Calculations on the reaction AlH3(N(CH3)3)* → AlH3* + N(CH3)3* on Mo(110) precovered with 10.7 F per nm² (1.12 nm² cell) with rev-vdW-DF2 (remark: this method missed its lab check on clean surfaces' barriers; the layer rearranges into a higher form than its reference, and a lower one may exist; an adsorbed state may be short-lived; it may split as it lands; the layer has a lower arrangement that the search missed; the barrier may be too high, as the path starts above the reactants' lowest state; only an estimate, as no saddle converged) yield a forward barrier Ea,fwd, referenced to the adsorbed reactant of 1.80 eV.
With r2SCAN+rVV10//rev-vdW-DF2, we obtain for RhCl(CO)₂* dissociation to Rh(CO)₂* + Cl* on B/Rh(111) with 23.8 B atoms/nm² (slab area 1.01 × 10⁻¹⁴ cm² per cell) (remark: the same calculation in rev-vdW-DF2 missed its lab check on clean surfaces' barriers; the surface itself rearranges; an adsorbed state may be short-lived; it may split as it lands; the layer has a lower arrangement that the search missed; the barrier may be too high, as the path starts above the reactants' lowest state; the saddle has no imaginary mode on a rigid slab; the layer rearranges into a lower form than its reference; the slab's lower magnetic state isn't used) a forward barrier Ea,fwd, referenced to the adsorbed reactant of 0.44 eV.
Calculations on the reaction Ru(PhEt)(chd)* → Ru(cyclo[C(CHCH3)CHCHCHCHCH])(chd)* + H* on Ru(0001) precovered with 10.1 H per nm² (1.59 nm² cell, PhEt: ethylbenzene, chd: 1,3-cyclohexadiene) with optB88-vdW//rev-vdW-DF2 (remark: the same calculation in rev-vdW-DF2 missed its lab check on clean surfaces' barriers; the search may have missed a lower arrangement of the layer) yield a forward barrier Ea,fwd, referenced to the adsorbed reactant of 0.42 eV and a transition-state energy relative to that on the clean surface, both referenced to the gas phase of 0.37 eV.
Calculations on the reaction SiCl2* → SiCl* + Cl* on Si-terminated C49-TiSi2(021) (axes a < c < b) with rev-vdW-DF2 (remark: this method missed its lab check) yield a forward barrier Ea,fwd, referenced to the adsorbed reactant of 0.40 eV and an apparent activation energy relative to the gas-phase reactant of -1.73 eV.
With optB88-vdW//rev-vdW-DF2, we obtain for the reaction MoCp2* → Mo(cyclo[CCHCHCHCH])(Cp)* + H* on Si-terminated tetragonal MoSi2(112) (remark: the same calculation in rev-vdW-DF2 missed its lab check; the barrier may be too low, as DFT didn't follow the whole path) a forward barrier Ea,fwd, referenced to the adsorbed reactant of 1.49 eV.
With r2SCAN+rVV10//rev-vdW-DF2, we obtain for *CHCHCHCHCHO → *CHCHCHCCHO + *H over Ir(111) (remark: the same calculation in rev-vdW-DF2 missed its lab check) a forward barrier Ea,fwd, referenced to the adsorbed reactant of 0.44 eV.
Calculations on the reaction Mo(N(CH3)2)(NH2)* → Mo(HN(CH3)2)(NH)* on Mo/N-terminated β-Mo2N(001) with rev-vdW-DF2 (remark: this method missed its lab check) yield a forward barrier Ea,fwd, referenced to the adsorbed reactant of 2.04 eV.
Calculations on the reaction CH2CH* → CH2C* + H* on Al-terminated γ-TiAl(110) with optB88-vdW//rev-vdW-DF2 (remark: the same calculation in rev-vdW-DF2 missed its lab check) yield a forward barrier Ea,fwd, referenced to the adsorbed reactant of 0.33 eV.